Simulation summary

r²SCAN predicts that C11b MoSi2(110) with a flat, clean surface (primitive surface cell) has a top interlayer relaxation Δd12 (negative = contraction) of -1.9 %.
r²SCAN gives Al-terminated L10 TiAl(110) with a flat, clean surface (primitive surface cell) a top interlayer relaxation Δd12 (negative = contraction) of -8.3 %.
r²SCAN predicts that silicon-terminated MnP-type PtSi(001) with an atomically flat, uncontaminated surface (cut with its top layer 0.66 Å above the next (Pt) layer, primitive surface cell) has a top interlayer relaxation Δd12 (negative = contraction) of 32.4 %.
r²SCAN gives silicon-terminated MnP-type NiSi(100) with an atomically flat, uncontaminated surface (cut with its top layer 0.73 Å above the next (Si) layer, primitive surface cell) a top interlayer relaxation Δd12 (negative = contraction) of -45.5 %.
r²SCAN gives Si-term. C49-ZrSi2(110), clean flat surface (cut with its top layer 0.52 Å above the next (Zr) layer, primitive surface cell) a top interlayer relaxation Δd12 (negative = contraction) of -10.0 %.
r²SCAN gives Al-terminated θ-CuAl2(101) with a flat, clean surface (cut with its top layer 0.34 Å above the next (Cu) layer, primitive surface cell) a top interlayer relaxation Δd12 (negative = contraction) of -22.2 %.
r²SCAN predicts that Al-terminated D022 Al3Hf(001) with a flat, clean surface (primitive surface cell) has a top interlayer relaxation Δd12 (negative = contraction) of -3.7 %.
r²SCAN predicts that Al-terminated P6322 Al5W(0001) with a flat, clean surface (primitive surface cell) has a top interlayer relaxation Δd12 (negative = contraction) of 4.1 %.
r²SCAN gives Si-term. C40-NbSi2(10-10), clean flat surface (cut with its top layer 0.66 Å above the next (Si) layer, termination variant 1, primitive surface cell) a top interlayer relaxation Δd12 (negative = contraction) of -29.3 %.
r²SCAN predicts that C40 TaSi2(0001) with a flat, clean surface (primitive surface cell) has a top interlayer relaxation Δd12 (negative = contraction) of 1.2 %.
r²SCAN gives Al-terminated L12 Al3Sc(100) with a flat, clean surface (134 Å² surface cell) a top interlayer relaxation Δd12 (negative = contraction) of 1.4 %.
r²SCAN gives hcp Ru(10-12) with a flat, clean surface (cut with its top layer 0.53 Å above the next, primitive surface cell) a top interlayer relaxation Δd12 (negative = contraction) of 1.2 %.
r²SCAN predicts that Mo(100) (bcc, clean flat surface) (159 Å² surface cell) (remark: the bare face reconstructs in this cell) has a top interlayer relaxation Δd12 (negative = contraction) of -8.2 %.
r²SCAN predicts that Al-terminated P6/mmm Zr4Al3(0001) with a flat, clean surface (primitive surface cell) has a top interlayer relaxation Δd12 (negative = contraction) of -24.0 %.
r²SCAN predicts that aluminum-terminated Os2Al3-type Ru2Al3(101) with an atomically flat, uncontaminated surface (cut with its top layer 0.58 Å above the next (Al) layer, termination variant 1, primitive surface cell) has a top interlayer relaxation Δd12 (negative = contraction) of -43.0 %.
r²SCAN gives Mo-terminated A15 Mo3Si(100) with a flat, clean surface (primitive surface cell) a top interlayer relaxation Δd12 (negative = contraction) of -12.3 %.
r²SCAN predicts that face-centred cubic copper with a clean, flat (310) surface (primitive surface cell) has a top interlayer relaxation Δd12 (negative = contraction) of -10.6 %.
r²SCAN predicts that face-centred cubic rhodium with a clean, flat (110) surface (primitive surface cell) has a top interlayer relaxation Δd12 (negative = contraction) of -9.9 %.
r²SCAN predicts that flat, clean (110) facet of CsCl-structured RhAl (primitive surface cell) has a top interlayer relaxation Δd12 (negative = contraction) of -0.1 %.
r²SCAN predicts that flat, clean (010) facet of MnP-structured PdSi (137 Å² surface cell) has a top interlayer relaxation Δd12 (negative = contraction) of -9.0 %.
r²SCAN gives Al-terminated CsCl-type RuAl(100) with a flat, clean surface (142 Å² surface cell) a top interlayer relaxation Δd12 (negative = contraction) of -17.8 %.
r²SCAN predicts that bare, step-free P63/mmc Al3Ir(0001) surface with Al as the terminating layer (cut with its top layer 1.32 Å above the next (Al/Ir) layer, primitive surface cell) has a top interlayer relaxation Δd12 (negative = contraction) of -13.2 %.
r²SCAN predicts that bare, step-free C2/m Al8Mo3(100) surface with Al as the terminating layer (cut with its top layer 0.37 Å above the next (Al) layer, termination variant 1, primitive surface cell, cell with β = 101°) has a top interlayer relaxation Δd12 (negative = contraction) of -57.3 %.
r²SCAN gives lutetium-terminated CrB-type LuSi(010) with an atomically flat, uncontaminated surface (cut with its top layer 0.63 Å above the next (Si) layer, primitive surface cell) a top interlayer relaxation Δd12 (negative = contraction) of -25.0 %.